Computed values

## barium cuprate (No. 12)
r2SCAN with spin–orbit coupling results
orbital moments (spins along [−0.01 1 −0.01], Cu): 0.027 μB
orbital moments (spins along [1 0.02 0.17], Cu): 0.059 μB

## CrMo4Ta5 (No. 123)
DFT-r2SCAN results
formation energy: -0.13 eV per atom

## C22H24CuN6O10 (No. 2)
r2SCAN+rVV10 results
elastic constant (C45): 1.7 GPa
elastic constant (C46): 2.2 GPa
elastic constant (C56): 0.2 GPa

## Na3AsSe4 (No. 217)
r2SCAN with spin–orbit coupling results
valence split off energy: 0.23 eV
valence spin splitting: 0.00 meV
conduction spin splitting: 0.00 meV

## Pd2Pt3Al3 (Immm)
DFT-r2SCAN results
unscreened plasma energy of free electrons: 5.49 eV
least unscreened plasma energy over polarisations: 4.83 eV
lowest plasmon: 19.48 eV
plasmonic quality −ε1/ε2 at 633 nm: 0.49
sunlight absorbed by an opaque piece: 36 %
daylight through a 10 nm film: 29 %

## VSc3O (No. 123)
DFT-r2SCAN results
absorption of a small sphere in water (400 to 700 nm): 17 μm²/μm³
absorption of a small sphere in water (700 to 1350 nm): 5.8 μm²/μm³

## calcium monosilicide (No. 63)
DFT-r2SCAN results
absorption of a small sphere in water (400 to 700 nm): 9.9 μm²/μm³
absorption of a small sphere in water (700 to 1350 nm): 7.3 μm²/μm³

## Rb3Sr2NpS6 (C2/m)
r2SCAN+rVV10 shifted to the HSE06 gap results
refractive index at 589 nm (perpendicular to the ab plane): 2.18
refractive index at 589 nm (at 43° from a): 2.29
refractive index at 589 nm (at 42° from b): 2.32

## Mg4BaGe3 (No. 123)
DFT-r2SCAN results
shear modulus: 44.8 GPa
Young's modulus: 104 GPa
Poisson ratio: 0.16
density: 4.01 g/cm³
hydrostatic bulk modulus: 51.6 GPa
universal anisotropy index: 0.04

## Au2Y3La2 (No. 12)
DFT-r2SCAN results
states at the Fermi level per eV per atom of its element (La 5d): 1.01
states at the Fermi level per eV per atom of its element (La 4f): 0.13
states at the Fermi level per eV per atom of its element (Y 4d): 0.93
states at the Fermi level per eV per atom of its element (Au 5d): 0.069

## MoWV (No. 38)
DFT-r2SCAN results
volume: 14.9 Å³ per atom

## Ti3Cu4Sn4 (Immm)
DFT-r2SCAN results
magnetisation: 0.11 T
spin polarisation at Fermi level: 4 %

## La2ScCrSe6 (P21/c)
DFT-r2SCAN results
formation energy: -1.87 eV per atom

## BiCuSnS4 (Imma)
DFT-r2SCAN results
volume: 22.6 Å³ per atom

## Ga2IrCa8 (No. 12)
DFT-r2SCAN results
interband ε2 (3 eV): 6.7
interband ε2 (5 eV): 4.0

## InBiTl2Br6 (No. 146)
r2SCAN+rVV10 results
formation energy: -0.83 eV per atom